Computed values

Crystal & Space group & System & Method & Remark & Result \\
\hline
layered hexagonal (held flat) GaN with La on 16.7% of the cation sites & - & clamped to the wurtzite phase's (0001) plane at +2% biaxial strain, one quasi-random Ga40La8N48 cell & LDA & not checked against measurements & energy above the wurtzite film 387.0 meV per formula unit \\
methylated amorphous SiO2 (a model of SiOCH), with 2.8 Si-CH3 and 1.4 OH per nm² & - & reaction O-H* + Ru(PhEt)(Et-chd) → O-Ru(PhEt)(Et-chd·H)* (Ru(PhEt)(Et-chd) = (1-ethyl-1,4-cyclohexadiene)(ethylbenzene)ruthenium) at a full inhibitor layer of acetic acid (bound by AcOH + OH* → C2H3O2* + H2O; 0.7 per nm²), 1.45 nm² cell, gas at 10 Pa & transition-state theory on rev-vdW-DF2//r2SCAN+rVV10 & not checked against measurements; one patch of a glass that a learned potential made; the slab may have a lower form; with estimated vibrations & log10 k$_r$ (reverse reaction, k$_r$ in s⁻¹) at 250 °C 5.6 \\
an isolated pair of neutral N and Bi atoms & - & lowest electronic state found, classical scattering by the repulsive part of the potential, by centre-of-mass energy & scalar-relativistic PBE0 & not checked against measurements & diffusion cross section at 100 eV 3.31 Å²; diffusion cross section at 300 eV 1.96 Å²; diffusion cross section at 1000 eV 0.980 Å²; diffusion cross section at 3000 eV 0.461 Å² \\
H$_2$O$_2$ on the fluorinated rutile TiO$_2$(110) surface carrying 5.2 terminal and 5.2 bridging F atoms per nm² & - & coverage 0.87 per nm², intact & HSE06-D3//r2SCAN+rVV10 & not checked against measurements; depends on the slab's thickness; the surface is metastable, as it has a lower form & adsorption energy, negative when adsorption is favourable -0.33 eV \\
an isolated pair of neutral Zn and Y atoms & - & lowest electronic state found, relative to the separate atoms & scalar-relativistic CCSD(T) & not checked against measurements & V(r = 0.4 Å) 3558.4 eV; V(r = 0.45 Å) 2535.0 eV; V(r = 0.5 Å) 1854.5 eV; V(r = 0.6 Å) 1043.7 eV; V(r = 0.7 Å) 570.0 eV; V(r = 0.8 Å) 329.4 eV \\
Ruddlesden-Popper-type Sr$_3$Hf$_2$O$_7$ & - & (001) film at 0% biaxial strain, space group Cmc21 & r2SCAN+rVV10 & not checked against measurements & O contribution to the valence band maximum 0.95; proportion of the conduction band edge derived from hafnium states 0.82; proportion of the conduction band edge derived from strontium states 0.13; proportion of the conduction band edge derived from oxygen states 0.05 \\
amorphous SiN:H network in which H makes up 20% of the atoms (Si$_{44}$N$_{62}$H$_{26}$ cell) & - & one HF molecule, at one cell's lowest site, centred 2 Å from the nearest atom of the undisturbed glass, closest contact H to N 1.57 Å, at rest & r2SCAN+rVV10 & the glass is a bond-switching model; for the intact gas, which may also react with the glass & highest harmonic frequency from the guest-only partial Hessian 2600 1/cm; harmonic vibrational frequency of the guest's 2nd highest mode with the glass atoms frozen 1030 1/cm; 3rd highest harmonic frequency from the guest-only partial Hessian 970 1/cm; ω$_{harm}$ of the guest (4th highest mode, fixed host) 250 1/cm; ω$_{harm}$ of the guest (5th highest mode, fixed host) 170 1/cm; ω$_{harm}$ of the guest (6th highest mode, fixed host) 90 1/cm \\
Mo(NtBu)2(NMe2)2 adsorbed on bare Ru(0001) & - & coverage 0.63 per nm², intact & r2SCAN+rVV10 & partly dissociated, with a bond stretched by over 18% & net atoms-in-molecules (Bader) charge on the adsorbate -0.66 e; Φ(with adsorbate) − Φ(without adsorbate) -1.64 eV \\
rupture of the Ge–Si bond of GeH$_2$(SiH$_3$)-SiH$_3$ (a molecular model of SiGe) on water attack assisted by 1,2-diaminoethane in aqueous medium & - & 3 further explicit waters, etchant at 1 mol/L, direct path with no adduct & r2SCAN-D4/SMD//B3LYP-D4 & this method missed its lab check; the change with temperature is unreliable; rough, as its top isn't a saddle; ωB97M-V's barriers for Ge and SiGe are far above those from measured etch rates & log10 of the Eyring rate constant per bond (s⁻¹) at 80 °C and 1 M etchant -9.8 \\
breaking of the Si–N bond by an aqueous HF$_2$⁻ ion in a Si(NHSiH$_3$)(OSiH$_3$)(OH)-NHSiH$_3$ cluster representing silicon oxynitride & - & 3 further explicit waters, etchant at 1 mol/L, associative path & r2SCAN-D4/SMD//B3LYP-D4 & this method missed its lab check; the change with temperature is unreliable; ωB97M-V's Si-N barriers are far below those from measured etch rates & log10 of the Eyring rate constant per bond (s⁻¹) at 80 °C and 1 M etchant 5.0 \\
amorphous multicomponent oxide with In, Ga and Zn cations in a mole ratio of 3:1:2 & - & Ga atom (bonded to 4 O; 3.09 Å from the defect) at interstitial H (charge -1; as a hydroxyl; nearest metals In at 2.6 Å, In at 2.6 Å, Ga at 2.7 Å, Zn at 2.8 Å and In at 3.1 Å) & HSE06 on r2SCAN geometries & such values missed their lab check; a learned potential made the glass; it may ionize in a larger cell; metals trap two of the electrons, and in HSE06 such forms are almost never as stable as charge +1 & ⁷¹Ga quadrupolar coupling constant C_Q -17.8 MHz \\
cubic molybdenum & Im$\bar{3}$m & free-standing 0.79 nm diameter [110] nanowire, 14 atoms per repeat, 300 K, current along the wire & RPBE on rescaled r2SCAN geometries & not checked against measurements & ballistic conductance at E − E$_F$ = -0.2 eV 7.17 G₀; ballistic conductance at E − E$_F$ = -0.1 eV 5.62 G₀; ballistic conductance at E − E$_F$ = +0.1 eV 7.61 G₀; ballistic conductance at E − E$_F$ = +0.2 eV 6.75 G₀ \\